First-principles data

Calculations on beta-cristobalite O$_2$Si in I$\bar{4}$2d (under +4.5% shear between [110] and [001]) with non-SCC DFTB (tight binding) yield an energy relative to the unstrained structure of 2.300 meV atom⁻¹ and a shear stress of 1.210 GPa.
With SCAN, we obtain for Al$_2$NP in Pmc2$_1$ (-1.5% [010] uniaxial strain) a calculated band gap of 1.08 eV.
With PBEsol, we obtain for Ag$_3$S$_4$TiTl in P$\bar{4}$3m a V/N of 24.6 Å3/atom.
Calculations on ordered Hg$_{0.25}$Mg$_{0.75}$Te in Amm2 (-2% [001] uniaxial strain) with PBEsol (remark: doubtful) yield an ε$_∞$ (isotropic average) of 7.362 and a direction-averaged n(0) of 2.713.